Simulation summary

crystal, system, theory, remark, "forward reaction barrier, Ea,fwd [eV]", barrier for the back reaction of the adsorbed products [eV]
"stepped 4H-SiC(0001) surface with bilayer steps, H-terminated except at the reaction site", "reaction C2H5* → H* + C2H4(g) (β-hydride elimination; the group's β H atom goes to the C atom that bore the alkyl) at two neighbouring atoms of a step's edge (C-C2H5 and C-H), surface supercell of 2.62 nm²", ωB97M-V//r2SCAN+rVV10 with a CCSD(T) cluster correction, not checked against measurements; a lower path may exist, 3.76, 3.53